Simulation summary

Fe₄LiNa₃O₈ (space group C2/m, no. 12) / PBE+U / largest spin moment on one atom: 4.280 μB
SnSi3CGe3 (space group Pm), +3% biaxial strain in the (001) plane / PET-OMat-S (machine-learned potential) / volume: 21.1 Å³ per atom
Au2AlSn (space group P-6m2), -2.25% uniaxial strain along [0001] / PW91 / volume: 21.1 Å³ per atom
Bi₂Ca₂Se₅ (space group P-3m1, no. 164) / r²SCAN+rVV10 / theoretical smallest direct gap: 1.102 eV